Calculations on cubic Ca5Ir6O18 (Im-3) with r²SCAN yield a shear modulus of 49 GPa and a Young's modulus of 128 GPa.
With HSE06, we obtain for ilmenite CdSnO3 (R-3) a lattice thermal conductivity in its best direction at 300 K by the Boltzmann equation in HSE06 of 8.33 W/(m K).
Calculations on monoclinic Sr2NdBiO6 (P2_1/c) with r²SCAN yield a density of 6.65 g/cm³ and an energy above competing phases of -25 meV/atom.
With ensemble Monte Carlo (on r2SCAN's valleys corrected by HSE06), we obtain for chalcopyrite LiInSe2 (I-42d) a mean velocity of electrons over their first 50 nm at 100 kV/cm of 1.67 10⁷ cm/s and a drift velocity of electrons at 100 kV/cm of 1.29 10⁷ cm/s.
Calculations on B3 AlSb with HSE06 yield a computed band gap of 1.76 eV. Measurements on it find a band gap of 1.6 eV (300 K).
With Meep, on PBEsol, we obtain for hexagonal Hf2RuAl3 (P6_3/mmc) (gap: HSE06) a mask's difference in best focus between two pitches of 6.1 nm and a contrast of the mask's dense lines of 94.2 %.
With r²SCAN, we obtain for SrAg2GeTe4 (I222) a least Grüneisen parameter of a zone-centre line above 50 cm⁻¹ of -0.33, a highest zone-centre line's Grüneisen parameter of 0.33, a highest zone-centre line's slope with pressure of 3.03 cm⁻¹ per GPa, a highest vibration at Γ, without the longitudinal shift of 225 cm⁻¹, a highest Raman-active line's slope with pressure of 3.03 cm⁻¹ per GPa and a bulk modulus under hydrostatic pressure of 24 GPa.
Calculations on tetragonal Zr3Rh (I-42m) with r²SCAN yield a shear modulus of 18 GPa and a Young's modulus of 50 GPa.